Computed values

When a surface Ga atom (bonded to H and 3 O; 1.9 Å below the adsorbate-free surface's top heavy atom) beside reacted SiH3(NMe2) (split into C2H8NSi (on O and Zn) and H (on Ga)) on clean amorphous InGaZnO4 (coverage 0.86 per nm²) is calculated with HSE06 ΔSCF on r²SCAN+rVV10 geometries (remark: its lab check passed, but had no case like this; one small patch, and a learned potential made the glass; its calibration, in a metal, may not carry over; other products may be lower), the BE(Ga 2p3/2) relative to E_vac of the surface prior to adsorption (single-line experimental calibration) is 1123.03 eV.